Calculated properties

[PBEsol] Cd3HgTe4 (Pmm2), neutral Cd-on-Hg antisite, 32-atom cell: computed largest Eg near the Fermi energy = 0.339 eV, computed ε(lowest unoccupied) − ε(highest occupied) = 0.339 eV; vs measured: Cd0.75Hg0.25Te (alloy, F-43m): optical gap = 1.15 eV (film, electrodeposited as x = 0.72, annealed at 300 C with Hg loss, optical absorption)
[LDA] (110)-oriented PdRhYZn surface (F4̄3m, #216), 9.1 Å thick film (remark: doubtful: it includes the strain energy of another functional's geometry): specific surface energy = 1.64 J/m²
[r²SCAN] Si2GeSn (Ama2): average volume per atom = 24.2 Å3/atom
[r²SCAN] Al₃Ga₄InN₈ (Cm, #8), point defect Mg_Al (site 3 of 3), substituted fraction x = 1/9 (remark: doubtful: the moment doesn't fit the electron count, so bands are partly filled on this k-mesh): M_tot per cell = 0.741 Bohr magnetons, maximum local spin moment = 0.091 Bohr magnetons
[r²SCAN] MgCdSTe (Pmm2), Sb substituting for Te, 1 in 8: M_tot per cell = 1 Bohr magnetons, maximum local spin moment = 0.299 Bohr magnetons
[PBEsol] (110)-oriented Ca₄Pd₅Zr surface (P4/mmm, #123), 9.7 Å thick film: work function φ = 3.17 eV
[PET-OMat-S (machine-learned potential)] Co₅Nb₄Ni₃ (Pm, #6): ΔHf = -0.16 eV atom⁻¹
[r2SCAN+D3(BJ)] MoS₂Te₂W (Pm, #6), 2D sheet, 2 ML (remark: doubtful): work function φ = 5.91 eV
[HSE06] InN₂Y₃ (P6₃/mmc, #194), point defect Lu_Y (3-fold site), substituted fraction x = 1/18: density of states within about 0.4 eV of the Fermi energy = 0.276 states/eV per atom
[HSE06] cadmium pyrophosphate (P1̄, #2), neutral point defect V_P (site 2 of 2), supercell size: 44 atoms, reference: pure elements: formation enthalpy = 11.54 eV
[HSE06] CN₅Nb₄Ti₂ (P1, #1), point defect B_N (site 1 of 5), substituted fraction x = 1/15 (remark: doubtful: it includes the strain energy of another functional's geometry): substitutional energy = 1.27 eV
[HSE06] (101̄0)-oriented AgScSn surface (P6₃mc, #186), 7.9 Å thick film: computed VBM–CBM gap = 0.00 eV
[r²SCAN] TaWGe2Si2 (P4/mmm), neutral Si-on-Ge antisite, 24-atom cell: density of states within about 0.4 eV of the Fermi energy = 0.227 states/eV per atom
[OFR2] hexagonal WC (P-6m2), Au substituting for W, 1 in 18: density of states within about 0.4 eV of the Fermi energy = 0.219 states/eV per atom
[WC] (100)-oriented Nb₈Sn surface (I4/mmm, #139), 9.8 Å thick film (remark: doubtful: it includes the strain energy of another functional's geometry): specific surface energy = 2.70 J/m²
[AM05] CoNi3Ge2Si2 (Amm2), neutral Si vacancy (10-fold site), 32-atom cell: density of states within about 0.4 eV of the Fermi energy = 0.462 states/eV per atom
[PBEsol] (110)-oriented CoPt₄V₅ surface (P4/mmm, #123), 5.6 Å thick film: density of states within about 0.2 eV of the Fermi energy = 1.138 states/eV per atom
[mTASK] Ga₅PdSc₃ (P6̄2m, #189): density of states within about 0.4 eV of the Fermi energy = 0.223 states/eV per atom
[PBEsol] Hg₂Se₂Te₃Zn₃ (R3m, #160): C44 = 17.14 GPa, Poisson's ratio (Voigt–Reuss–Hill average) = 0.328, longitudinal sound speed in the polycrystalline material = 3.387 km s⁻¹, transverse sound velocity vt of the polycrystalline aggregate = 1.713 km s⁻¹, elastic Debye temperature θD = 187.8 K
[r²SCAN] Co₃Cu₃S₈ (R3̄m, #166), neutral point defect V_Co, calculated in a cell of 28 atoms: mean outward relaxation of the nearest neighbours around the defect = -0.077 Å, maximum host-atom displacement = 0.595 Å
[r²SCAN] LaSnO (P4/nmm), (100) surface, 4.0 Å film: specific surface energy = 0.72 J/m²
[r²SCAN] Hf₃Ru₄Zr (Pmmm, #47), neutral point defect V_Hf (site 1 of 2), calculated in a cell of 32 atoms: mean outward relaxation of the nearest neighbours around the defect = 0.065 Å, maximum host-atom displacement = 0.137 Å
[PBEsol] Ir₃MgY₃Zn₂ (Amm2, #38): elastic Debye temperature θD = 253.8 K
[HSE06] Ta13Cr3 (Amm2), neutral Cr vacancy (14-fold site), 32-atom cell: density of states within about 0.4 eV of the Fermi energy = 0.892 states/eV per atom
[HSE06] (101̄0)-oriented AsGa₆P₅ surface (P31m, #157), 11.6 Å thick film: electron affinity (EA) = 3.65 eV
[HSEsol] Ba₄InO, thin film exposing the (001) face, approximately 9 Å thick, indexed in the ordered unit cell, with Ca on the outermost Ba sites: computed VBM–CBM gap = 0.00 eV
[SevenNet-l3i5 (machine-learned potential)] HfZrNi12Sb2 (I4/mmm): bulk modulus = 193 GPa
[r²SCAN] (112̄0)-oriented 1T-palladium diselenide surface, 5.6 Å thick film: specific surface energy = 0.76 J/m²
[PBEsol+DMFT] 4H-niobium diselenide: maximum PM-phase persistent d-shell moment = 0.286 Bohr magnetons, maximum instantaneous local moment of a d shell = 1.714 Bohr magnetons
[SG4] Hf₂MoRu (P4/mmm, #123), point defect Mn_Ru, substituted fraction x = 1/8: density of states within about 0.4 eV of the Fermi energy = 0.922 states/eV per atom
[MACE-MPA-0 (machine-learned potential)] CGeSi₂ (Pmc2₁, #26), neutral point defect V_Si (site 3 of 4), supercell size: 32 atoms, reference: pure elements (remark: doubtful: it relaxed to a cell whose proportions differ from the given one's by over 8%): formation enthalpy = 1.40 eV
[r²SCAN] alpha-tin (Fd3̄m, #227), point defect Pd_Sn, substituted fraction x = 1/32 (remark: doubtful): substitutional energy = 0.80 eV